{"formula": "monoclinic Sn2Si4C5Ge", "sg": "Pm", "xc": "PET-OMat-S (machine-learned potential)", "softest optical mode frequency at q = 0 (negative if unstable) [1/cm]": 100.8}
{"formula": "BeSiN2", "sg": "P-6m2", "xc": "PET-MAD-S 1.6 (machine-learned potential)", "elastic stiffness constant C11 [GPa]": 323.3, "elastic stiffness constant C12 [GPa]": 546.1, "elastic stiffness constant C13 [GPa]": -16.31, "elastic stiffness constant C33 [GPa]": 171.1, "elastic stiffness constant C44 [GPa]": 0.01}
{"formula": "CsPbCl3", "sg": "R3m", "case": "-1% biaxial strain in the (0001) plane", "xc": "DFT (r2SCAN)", "computed direct gap Eg,dir [eV]": 2.357}
{"formula": "trigonal GaAl5P3As3", "sg": "P3m1", "case": "ε_biax = -2% in the (0001) plane", "xc": "DFT-PBEsol", "softest optical mode frequency at q = 0 (negative if unstable) [1/cm]": 46.82, "one-third of the trace of the high-frequency dielectric tensor": 9.258, "long-wavelength refractive index n∞ averaged over polarisation directions": 3.043, "birefringence (ne − no)": 0.040}